* Zn4TeSe3 [R3m, No. 160], neutral zinc-on-selenium antisite (site 3 of 3), 32-atom cell: PBEsol computed energy separation between the highest filled and lowest empty states 0.000 eV